Computed values

## InAl3O6 (Cm), -1.6% biaxial strain in the (001) plane
PBEsol results
m<sub>e</sub>*: 0.32 m_0